We ran LDA+U+SOC on FrMnBr3 (space group P63/mmc) (remark: not the ground state) and found that its highest spin magnetic moment among all atomic sites is 4.569 μ_B and its maximum absolute site-resolved orbital moment m_orb is 0.008 μ_B. We ran GAM on rhombohedral Au2AgZn4 (space group R-3m) and found that its volume per atom is 18 A^3/atom. When cubic Mn3CrPt12 (space group Im-3m) is calculated with DFT-LDA, the magnetocrystalline anisotropy energy (MAE, easy axis positive) is 0.000 meV atom⁻¹, the MCA energy density (+ easy axis, − easy plane) is 0.000 MJ/m³, the orbital moment m_orb of the most strongly magnetic element is 0.052 μ_B, the formation energy referenced to the Pm-3m phases of MnPt3 and CrPt3 is 5.751 meV atom⁻¹, the isotropic Poisson ratio (VRH) is 0.328 and the longitudinal wave velocity of the polycrystalline aggregate is 4.710 km s⁻¹. When monoclinic CoPdNi(100) (space group C2/m) (5.3 Å thick film) is calculated with GGA-PBEsol, the vacuum work function is 4.8 eV. When filled beta-Mn-type Mo3Ni2N is calculated with AM05 (remark: doubtful: the average over energy may be far from the value at the Fermi level itself, and can even change the other way), the DOS within ~0.4 eV of EF is 0.648 states/eV per atom. When tetragonal TaNb2W3 (space group P4/mmm) is calculated with HSE (remark: doubtful: it includes the strain energy of another functional's geometry), the formation energy from the elements is -0.1 eV atom⁻¹. We ran r2SCAN+SOC on AlB2-type MgB2 (space group P6/mmm) and found that its DOS within ~0.4 eV of EF is 0.213 states/eV per atom. When a sheet of Ni5AsTe2 (space group I4/mmm) (1 layer) is calculated with r2SCAN+D3(BJ), the vacuum work function is 4.2 eV. We ran HSE on a thin film exposing the (100) face of Ba2SrS3 (~11 Å thick ({110} of the parent cubic lattice)) and found that its theoretical band-gap energy is 2.7 eV. We ran GGA-PBEsol on the Hf_Ti defect in tetragonal TiMoCu (space group P4/nmm) (1 in every 8 substituted) and found that its DOS within ~0.4 eV of EF is 0.564 states/eV per atom. We ran r²SCAN on tetragonal ScNi2B2C (space group I4/mmm) and found that its formation energy from the elements is -0.6 eV atom⁻¹. We ran r²SCAN on a neutral H interstitial in KAt (space group Fm-3m) (32-atom cell) (remark: doubtful) and found that its highest spin magnetic moment among all atomic sites is 0.729 μ_B.